N substituting for O near the a-Al2O3/a-In3GaZn2O8 interface, z = 6.9 Å into amorphous In3GaZn2O8, with z = 0 at interface 1 by HISS (remark: one site in one model; a metastable level in HSE06; includes a wider rearrangement of the stack; its depth differs with its charge; the same calculation in HSE06 missed its lab check) -> thermodynamic transition level ε(+5/+4) relative to the valence band maximum of amorphous In3GaZn2O8 2.09 eV, thermodynamic transition level ε(+4/+3) relative to the valence band maximum of amorphous In3GaZn2O8 1.99 eV